K2CaH3F (Immm) | GGA-PBEsol | mean electron effective mass: 0.74 m_e
potassium thioantimonite (K₃SbS₃) (R3m, No. 160) | HLE17 (remark: doubtful) | mean electron effective mass: 1.93 m_e
LiScSe₂ (P-3m1, No. 164) | HSE06 hybrid DFT | mean electron effective mass: 0.60 m_e
MgSc₂GeN₄ (I-42m, No. 121) | TASK | mean electron effective mass: 0.63 m_e
Li2TiI6 (R-3) | r2SCAN+D3(BJ) (remark: doubtful) | mean electron effective mass: 1.86 m_e
SrAl₂Te₄ (P4/nbm, No. 125) | MN15-L | mean electron effective mass: 0.35 m_e
RbCaSbI6 (P312) | GGA-PBEsol | mean electron effective mass: 1.00 m_e
BaCa₃Se₄ (P6₃/mmc, No. 194) | GGA-PBEsol | mean electron effective mass: 0.48 m_e
NSe2O (P-1) | rVV10 | mean electron effective mass: 1.33 m_e
Rb₄OBrI (I4mm, No. 107) | SCAN+rVV10 | mean electron effective mass: 0.37 m_e
InAlN₂ (P3m1, No. 156) | rSCAN | mean electron effective mass: 0.18 m_e
GaAl₅P₃As₃ (Pmm2, No. 25) | DFT-LDA (remark: doubtful) | mean electron effective mass: 0.32 m_e
Cd₅ZnS₄Se₂ (P3m1, No. 156) | GGA-PBEsol | mean electron effective mass: 0.10 m_e
K2CdThTe2S2 (P2/m) | GGA-PBEsol | mean electron effective mass: 0.57 m_e
Ag₃TaS₃Se (R3m, No. 160) | rMS-RPBEl | mean electron effective mass: 0.50 m_e
Sr₄SbCl₅ (Immm, No. 71) | optB86b-vdW | mean electron effective mass: 0.37 m_e
Ga₆P₃Sb₂As (Cm, No. 8) | GGA-PBEsol (remark: doubtful: the gap is so narrow that the bands may be inverted) | mean electron effective mass: 0.22 m_e
BiGeSbSe₄ (R3m, No. 160) | HSE06 hybrid DFT | mean electron effective mass: 0.49 m_e
Cs₂Li₂SeTe (P4mm, No. 99) | HLE17 | mean electron effective mass: 0.58 m_e
Cd3PFI2 (Pm) | r2SCAN meta-GGA | mean electron effective mass: 0.21 m_e
Mg2Ga2Se3Te2 (P-3m1) | HSE06+D3(BJ) | mean electron effective mass: 0.27 m_e
Mg2Zn3S4Se (I-4m2) | HSE06 hybrid DFT | mean electron effective mass: 0.21 m_e
MgPb₃Sn₂Te₆ (P3m1, No. 156) | HSE06 hybrid DFT (remark: doubtful) | mean electron effective mass: 0.17 m_e
SrGaAlTe2S2 (Pnc2) | r2SCAN+D3(BJ)-ATM | mean electron effective mass: 0.35 m_e